Calculated properties

cesium thallium bismuth fluoride (CsTl2BiF6) [R3]; N12; computed smallest direct gap 4.541 eV
potassium sodium bismuth oxide (KNa2BiO4) [I-42m]; HSE06; volume 17.3 Å³/atom
copper scandium aluminum selenide (Cu2ScAlSe4) [I-42m], (001) in-plane biaxial strain of +1.5%, no out-of-plane cell relaxation; r2SCAN+D3(BJ)+SOC; computed smallest direct gap 1.440 eV
MgB2O4 (magnesium metaborate) [C2/c]; r2SCAN+rVV10; formation energy -2.78 eV/atom
intermetallic Zr2AgAl [I4/mmm]; PET-MAD-S 1.6 (machine-learned potential); elastic constant C44 81.42 GPa; Poisson's ratio (Hill average) 0.324; longitudinal speed of sound in a polycrystal 4.836 km/s; transverse speed of sound in a polycrystal 2.469 km/s; elastic Debye temperature 306.4 K
Na3TaS2Se2 [Fmm2]; PET-OMAD-S (machine-learned potential) (remark: without LO-TO splitting); highest zone-center phonon frequency 426 cm-1
Nb (niobium metal) [Fddd], under 9 GPa; GAM (remark: without LO-TO splitting); highest zone-center phonon frequency 264 cm-1
molybdenum niobium nitride (MoNb2N3) [Cm]; PBEsol (remark: without LO-TO splitting); highest zone-center phonon frequency 579 cm-1